Task: estimate the LDA result for tetragonal HfNb3Ru2Zn2 (space group I4mm, no. 107) (remark: doubtful: it includes the strain energy of another functional's geometry).
Answer: energy of mixing from Hf2RuZn and Nb2RuZn in the P4/mmm structure 37.61 meV/atom